Q: What does r²SCAN+rVV10 give for the band of the umbrella of CH3 bonded to C (mixed with the wag of CH2 bonded to C and N; 3 modes per cell) at the reacting site after the step O-SiMe3* + SiH2(NEt2)2 → O-SiH2(NEt2)* + SiMe3(NEt2) (earlier: SiMe3(NMe2) binds at O-H and loses NMe2 as HNMe2) on SiO2(101) (α-cristobalite, 4.9 single silanols/nm²) (simulation cell of 1.6 nm²) (remark: the product may have lower forms)?
A: The fraction of the band's vibrational character from the assigned motion is 59 %.

Task: estimate the r²SCAN+rVV10 result for the band of the Hf-O stretch of OH bonded to two Hf (mixed with the antisymmetric Hf-O stretch of O bonded to four Hf; antisymmetric Hf-O stretch of O bonded to C and two Hf; one mode per cell) at the reacting site after the step O-H* + Hf(OMe)4 → O-Hf(OMe)3* + MeOH on OH-covered monoclinic HfO2(-111) (2.3 terminal OH nm⁻², 2.3 bridging OH nm⁻²) (simulation cell of 1.3 nm²) (remark: the product may have lower forms; less sure, as it couples to atoms that were held).
Answer: fraction of the band's vibrational character from the assigned motion 43 %

Task: estimate the r²SCAN+rVV10 result for the band of the Si-N stretch of NH2 bonded to Si (mixed with the Si-N stretch of NH2 bonded to Hf and Si; 2 modes per cell) at the reacting site before the step N-HfCl2(NH2)* + NH3 → N-HfCl(NH2)2* + HCl (earlier: HfCl4 binds at N-H and loses Cl as HCl, then NH3 replaces the grafted group's Cl with NH2, releasing HCl) on β-Si3N4(0001) with 6.0 NH2 and 6.0 NH per nm² (1.5 nm² cell) (remark: less sure, as it couples to atoms that were held).
Answer: fraction of the band's vibrational character from the assigned motion 42 %

Task: estimate the r²SCAN+rVV10 result for the band of the rock of CH3 bonded to C (mixed with the wag of CH2 bonded to C and three Mo; C-C stretch of CH3 bonded to C; the higher in wavenumber of 2 such; one mode per cell) at the reacting site before the step Et* + H* → C2H6 (earlier: C2H6 dissociates at a bond to H) on clean Mo(110) (simulation cell of 1.1 nm²).
Answer: fraction of the band's vibrational character from the assigned motion 51 %

Q: What does r²SCAN+rVV10 give for the band of the skeletal bend at CH bonded to two C and Ir (mixed with the skeletal bend at Ir bonded to two C and 9 Ir; bend of CH bonded to two C and Ir; the highest in wavenumber of 4 such; 2 modes per cell) at the reacting site after the step RuCp2 → Ru(C5H5)* + C5H5* on Ir(111) with 0.25 ML of O in fcc hollows, (2×2) (simulation cell of 1.0 nm²) (remark: the product may have lower forms)?
A: The fraction of the band's vibrational character from the assigned motion is 56 %.

Q: What does r²SCAN+rVV10 give for the band of the skeletal bend at Ti bonded to six O (mixed with the symmetric Hf-O stretch of O bonded to Hf and two Ti; one mode per cell) at the reacting site after the step HfCl4 → HfCl3* + Cl* on adsorbate-free rutile TiO2(110) (simulation cell of 1.1 nm²) (remark: the product may have lower forms)?
A: The fraction of the band's vibrational character from the assigned motion is 40 %.

Task: estimate the r²SCAN+rVV10 result for the band of the Al-Mo stretch of Mo bonded to four Al, two Cl and O (mixed with the motion of the slab's own bonds; one mode per cell) at the reacting site after the step MoO2Cl2 → MoOCl2* + O* on clean Al(111) (simulation cell of 1.1 nm²) (remark: the product may have lower forms; less sure, as it couples to atoms that were held).
Answer: fraction of the band's vibrational character from the assigned motion 46 %

Task: estimate the r²SCAN+rVV10 result for the band of the bend of CH bonded to two C and Ru (mixed with the skeletal bend at CH bonded to two C and Ru; the 5th highest in wavenumber of 7 such; 3 modes per cell) at the reacting site after the step Ru(chd)(CO)3 → Ru(chd)(CO)2* + CO (chd = 1,3-cyclohexadiene) on hydroxylated α-Al2O3(0001) with a bridging OH density of 15.3 nm⁻² (simulation cell of 1.4 nm²) (remark: the product may have lower forms).
Answer: fraction of the band's vibrational character from the assigned motion 48 %